First-principles data

Task: estimate the DFT (r2SCAN) result for hexagonal LiBa₅Au (space group No. 187).
Answer: computed bandgap 0.00 eV

Q: What does DFT (r2SCAN) give for orthorhombic BaPtSnO₄ (space group No. 62)?
A: The computed E_g^dir is 1.81 eV.

Task: estimate the DFT (r2SCAN) result for orthorhombic BaLaAgTe₃ (space group No. 63).
Answer: cell volume per atom 35.0 Å³/atom

Task: estimate the DFT (r2SCAN) result for cubic Li₂YIn (space group No. 225).
Answer: E_form -0.39 eV atom⁻¹

Q: What does rev-vdW-DF2 give for orthorhombic Hf₂PtSi (space group No. 38)?
A: The theoretical density is 13.27 g/cm3, the decomposition energy (negative if stable) is 76 meV/atom and the DOS at E_F is 0.78 per eV per atom.

Q: What does r2SCAN+rVV10 give for tetragonal ZrNbAs (space group No. 139)?
A: The net spin moment is 0.00 μB/atom.

Q: What does DFT (r2SCAN) give for zircon-type ScAsO₄ (space group No. 141)?
A: The net spin moment is 0.00 μB/atom.

Q: What does DFT (r2SCAN) give for BaSmMn2O6 (space group P4/mmm)?
A: The theoretical density is 7.06 g/cm3 and the DOS at E_F is 0.10 per eV per atom.

Task: estimate the HSE06, on the structure from r2SCAN, of the electrons alone, at long wavelengths result for trigonal ZnHfF₆ (space group No. 149).
Answer: refractive index n (HSE06) 1.487 and birefringence Δn calculated with HSE06 0.024

Q: What does DFT (r2SCAN) give for tetragonal IrAl₄Ge (space group No. 140)?
A: The cell volume per atom is 16.7 Å³/atom.

Q: What does DFT (r2SCAN) give for monoclinic LaAgNb₄O₁₂ (space group No. 13)?
A: The computed bandgap is 2.15 eV.

Q: What does DFT (r2SCAN) give for monoclinic Ba₈CdGe₃ (space group No. 6)?
A: The E_form is -0.51 eV atom⁻¹.

Task: estimate the a calculation of effective masses (r2SCAN on HSE06's structure, without spin-orbit coupling) result for trigonal CuMg₄AsS₃ (space group No. 156).
Answer: lowest hole effective mass in any crystal direction 0.22 m_e, separation ΔE between the top valence band and the next lower band at the hole band edge 0.00 eV, minimum energy separation to the next conduction band for states near the CBM 0.71 eV, closest approach in energy of the top valence band to the next lower band around the VBM 0.00 eV, splitting between the spin-up and spin-down conduction band minima 0.00 eV and energy separation between the VBM and the opposite-spin valence band edge 0.00 eV

Task: estimate the DFT (r2SCAN) result for V2Re2FeSi (space group Cmmm).
Answer: theoretical density 11.95 g/cm3, decomposition energy (negative if stable) 77 meV/atom, E_coh 5.96 eV atom⁻¹ and DOS at E_F 0.39 per eV per atom

Task: estimate the DFT (r2SCAN) result for trigonal RbNaBe₂P₂ (space group No. 164).
Answer: net spin moment 0.00 μB/atom

Q: What does DFT (r2SCAN) give for rhombohedral Ti₅N₄H (space group No. 166)?
A: The cell volume per atom is 9.4 Å³/atom.